Computed values

RPBE//r²SCAN+rVV10 gives the etch step (*O)2SiF2 + CF3(g) → (*O)SiF2• + *OCF3 (CF3• breaking the Si-O back bond, from the O side; once the site has reacted with 1 HF) on α-cristobalite SiO2(101) with 4.9 F per nm² (1.63 nm² cell) (remark: not checked against measurements) an E_ads of the reactant (negative if bound) of 0.19 eV and a ΔE_rxn (separated reactants → product, best site found) of 2.11 eV.